Compound & Space group & System & Theory & Result \\
\hline
LaAg2Al2 & I4/mmm & Zn substituting for Ag, 1 in 10 & HSE06 hybrid DFT & density of states N(E) averaged over approximately E$_{F}$ ± 0.4 eV 0.460 states/eV per atom \\
Au$_{5}$Lu$_{3}$ & No. 189 & - & r2SCAN meta-GGA & density of states N(E) averaged over approximately E$_{F}$ ± 0.4 eV 0.486 states/eV per atom; G$_{VRH}$ 39.85 GPa; Young's modulus (Voigt–Reuss–Hill average) 106.7 GPa; C$_{11}$ 173.6 GPa; C$_{12}$ 98.79 GPa; C$_{13}$ 78.72 GPa \\